Computed values

a 3-layer stack of WSe2 in AbA BcB AbA stacking, sites lettered from the bottom, anions in capitals / optB86b-vdW (remark: not checked against measurements) / spacing between the facing atomic planes of layers 1 and 2 (from the bottom) 3.196 Å / spacing between the facing atomic planes of layers 2 and 3 (from the bottom) 3.196 Å
a 5-layer stack of WS2 in AbA BaB AbA BaB AbA stacking, sites lettered from the bottom, anions in capitals / r2SCAN+rVV10 / spacing between the facing atomic planes of layers 1 and 2 (from the bottom) 3.132 Å / spacing between the facing atomic planes of layers 2 and 3 (from the bottom) 3.124 Å / spacing between the facing atomic planes of layers 3 and 4 (from the bottom) 3.124 Å / spacing between the facing atomic planes of layers 4 and 5 (from the bottom) 3.132 Å
5-layer stack of MoS2 in AbA CaC BcB AbA BaB stacking, stacking listed bottom to top, anions in uppercase / r2SCAN+rVV10 / spacing between the facing atomic planes of layers 1 and 2 (from the bottom) 3.101 Å / spacing between the facing atomic planes of layers 2 and 3 (from the bottom) 3.092 Å / spacing between the facing atomic planes of layers 3 and 4 (from the bottom) 3.093 Å / spacing between the facing atomic planes of layers 4 and 5 (from the bottom) 3.123 Å
5-layer stack of BN in Ab Bc Ab Bc Ca stacking, stacking listed bottom to top, anions in uppercase / LDA (remark: not checked against measurements) / spacing between the facing atomic planes of layers 1 and 2 (from the bottom) 3.227 Å / spacing between the facing atomic planes of layers 2 and 3 (from the bottom) 3.228 Å / spacing between the facing atomic planes of layers 3 and 4 (from the bottom) 3.229 Å / spacing between the facing atomic planes of layers 4 and 5 (from the bottom) 3.228 Å
stack of MoS2, WS2 and WS2 (bottom to top) in AbA CaC BcB stacking, bottom-up stacking notation, uppercase anions, strained into a commensurate 1×1 cell / r2SCAN+rVV10 (remark: not checked against measurements) / spacing between the facing atomic planes of layers 1 and 2 (from the bottom) 3.113 Å / spacing between the facing atomic planes of layers 2 and 3 (from the bottom) 3.132 Å
1L-MoSe₂/1L-WSe₂/1L-MoSe₂ (AbA CaC AcA from the bottom), bottom-up stacking notation, uppercase anions, strained into a commensurate 1×1 cell / optB86b-vdW (remark: not checked against measurements) / spacing between the facing atomic planes of layers 1 and 2 (from the bottom) 3.179 Å / spacing between the facing atomic planes of layers 2 and 3 (from the bottom) 3.179 Å
6-layer stack of H-MoTe2 in AbA BcB AbA BcB AbA BcB stacking, stacking listed bottom to top, anions in uppercase / optB86b-vdW (remark: not checked against measurements) / spacing between the facing atomic planes of layers 1 and 2 (from the bottom) 3.447 Å / spacing between the facing atomic planes of layers 2 and 3 (from the bottom) 3.451 Å / spacing between the facing atomic planes of layers 3 and 4 (from the bottom) 3.451 Å / spacing between the facing atomic planes of layers 4 and 5 (from the bottom) 3.450 Å / spacing between the facing atomic planes of layers 5 and 6 (from the bottom) 3.449 Å